Li2O3Pb (Cmc21) / PBEsol (remark: doubtful) / mean clamped-ion dielectric constant: 4.732 / n_∞ (orientational average): 2.175
NbTa6W5 (Immm), (001) plane strained biaxially by -1.5% / r2SCAN / V/N: 16.8 Å^3/atom
BaNdO5V2 (P4/mmm), lattice fixed to that of BaNdMn2O5 / PBEsol+SOC / total magnetic moment per atom: 0.44 μB/atom
Xe (Fmmm) / r2SCAN+D3(BJ) / V/N: 67.9 Å^3/atom
O4ScY (Cm), (001) plane strained biaxially by +0.5% / HSE06 / calculated lowest direct bandgap: 5.588 eV / direction-averaged hole mass m_h (harmonic mean): 1.789 m_0 / ΔE vs. the undeformed cell: 0.344 meV/atom / mean biaxial stress (tension positive): 1.374 GPa
Bi2GeS2Te2 (Imm2) / PET-MAD-S 1.6 (machine-learned potential) / ΔH_f: -0.17 eV atom⁻¹
Al3As5Ga4P2 (R3m) / r2SCAN / electron effective mass m*: 0.12 m_0
ordered Si0.25Ge0.75 (P3m1) / r2SCAN / V/N: 22.1 Å^3/atom
S4Se4Sn3Ti (P2/m) / r2SCAN+D3(BJ) / Ti-site bond length averaged over the 6 nearest neighbours: 2.547 Å
PSc (Fm-3m), lattice fixed to that of GaP / WC / calculated band gap: 0.00 eV [expt.: unstrained PSc (Fm-3m): band gap = 1.1 eV]
PtSe2 (Pnnm) / HSE06 / calculated band gap: 0.00 eV [expt.: PtSe2 (1T, P-3m1): band gap = 0.62 eV (film, bilayer, scanning tunneling spectroscopy)]
BaCaGeS4 (P21/m), ε = -3% along [100], all other strain components zero / r2SCAN / average nearest-neighbor distance: 2.407 Å / shortest Ca nearest-neighbour distance: 2.806 Å / largest Ca–ligand distance in the first coordination shell: 2.929 Å
ordered W0.5Mo0.5O3 (R3m) / HSE06 / a-axis lattice constant: 5.388 Å / cell parameter along the c axis: 13.35 Å / volumetric mass density: 5.577 g/cm^3 / average nearest-neighbor distance: 1.763 Å / shortest Mo nearest-neighbour distance: 1.753 Å / largest Mo–ligand distance in the first coordination shell: 1.753 Å
In6O12W (R-3), [0001] axis strained uniaxially by +2.4% / PBEsol / calculated lowest direct bandgap: 2.004 eV
Br2O2Pb3 (C2/m) / r2SCAN / ΔH_f: -1.16 eV atom⁻¹ [expt.: Br2O2Pb3 (Pnma): formation enthalpy = -738.06 kJ/mol]
As2Ba2Sr (P-3m1) / r2SCAN / direction-averaged hole mass m_h (harmonic mean): 0.424 m_0 / Hill shear modulus: 12.80 GPa / Young's modulus (Voigt–Reuss–Hill average): 34.01 GPa / single-crystal elastic constant C11: 53.09 GPa / single-crystal elastic constant C12: 30.65 GPa